Calculations on SnK4Sb2F14 in P-1, No. 2 with r2SCAN meta-GGA yield an ε(0) of 7.5.
Calculations on Ru4Si3 in Pnma, No. 62 (at T = 300 K) with r2SCAN meta-GGA (remark: metallic, and in good metals electrons carry most of the heat; the lattice part leaves out scattering by electrons, so may be too high) yield a phononic part of the thermal conductivity of 3.4 W/mK, a lattice thermal conductivity κl in the absence of isotopic disorder of 3.4 W/mK, a polycrystalline lattice thermal conductivity (100 nm grain size) of 2.7 W/mK, a thermal diffusivity α (lattice only) of 1.2 mm²/s, a constant-volume heat capacity of 2.90 MJ/(m³ K) and an anharmonic linewidth/frequency (heat-capacity-weighted, %) of 2.4.
With HSE06 + SOC, we obtain for free holes in Sc2Ba3O6 in I4/mmm, No. 139 a Seebeck coefficient (1e+18 cm⁻³ doping, 600 K) of 688 uV/K, a Seebeck coefficient (1e+19 cm⁻³ doping, 600 K) of 490 uV/K, a Seebeck coefficient (1e+20 cm⁻³ doping, 600 K) of 297 uV/K and a Seebeck coefficient (1e+21 cm⁻³ doping, 600 K) of 135 uV/K.
With r²SCAN+U, we obtain for VAl4O7 in Cmcm, No. 63 (remark: without LO-TO splitting) an ω_max(Γ) of 873 cm⁻¹.
Calculations on LaMoN3 in R3c with r²SCAN + SOC (remark: The undoped crystal's own electrons and holes change the coefficient by 10 μV/K or more up to 10¹⁸ per cm³ at 900 K, and the second set's often at heavier doping and lower temperature too. Those values hang on the gap, and on giving electrons and holes the same relaxation time. r2SCAN usually makes a gap too narrow. HSE06 gives these bands a gap of 1.91 eV) yield an undoped thermopower at 900 K with ∇T along a of -166 uV/K and an undoped c-axis Seebeck coefficient at 900 K of -176 uV/K.
Calculations on LiAsSe2 in Cc, No. 9 with r2SCAN meta-GGA yield an average vibrational frequency of the lithium atoms of 200 cm⁻¹, an average vibrational frequency of the arsenic atoms of 161 cm⁻¹ and an average vibrational frequency of the selenium atoms of 122 cm⁻¹.
With r2SCAN meta-GGA, we obtain for hexagonal neodymium(III) phosphate (remark: signs depend on the cell's orientation) a piezoelectric matrix element e14 (stress-charge form) of -0.03 C m⁻².
Calculations on Ti2Ce2O5S2 in I4/mmm, No. 139 with r2SCAN meta-GGA yield a formation energy per atom of -3.17 eV per atom.